| Formula | System | Theory | Remark | Ga 1s binding energy shift in the initial-state approximation, relative to the Ga mean in the pristine film [eV] | Ga 1s binding energy shift in the initial-state approximation, relative to the same atom without the defect [eV] |
|---|---|---|---|---|---|
| low-density amorphous InGaZnO₄ (5.53 g/cm³) | Ga atom (bonded to 4 O; 3.13 Å from the defect) at an O vacancy holding two H (charge 0; as two H on metals; the missing O was bonded to 3 In and 1 Ga; nearest metals Ga at 1.9 Å, In at 2.3 Å, In at 2.4 Å, In at 2.8 Å and In at 3.6 Å) | r2SCAN | not checked against measurements; a learned potential made the glass; includes a lasting rearrangement of the glass; with the core hole its sign may differ | 0.01 | -0.06 |